Simulation summary

TiAl$_2$Ge (I4/mmm) by DFT (LDA) -> bulk modulus 122 GPa
Nb$_2$O$_5$ (I$\bar{4}$) by hybrid DFT (HSE06) -> magnetic moment 0.0 μ_B/atom